DFT results

CuRuMo2 (Fm-3m) by r2SCAN -> E_form 0.5 eV/atom